Formula  Space group  System  Functional  Remark  Result
AlInTe3  R3m  -  DFT-r2SCAN  -  hole mass (harmonic mean over directions) 0.470 m_e
LaYCu2O4  P-3m1  -  WC  doubtful  hole mass (harmonic mean over directions) 2.299 m_e
trigonal BiSF  P3m1  -  rev-vdW-DF2  -  hole mass (harmonic mean over directions) 0.843 m_e; median energy of the optical transitions 4.279 eV
trigonal Yb<sub>2</sub>O<sub>2</sub>Se  P-3m1  3 GPa  DFT-PBEsol  4f levels left out  hole mass (harmonic mean over directions) 0.552 m_e; shear modulus (Hill average) 77.97 GPa; Young's modulus (Hill average) 198.2 GPa; elastic constant C11 237.9 GPa; elastic constant C12 108.6 GPa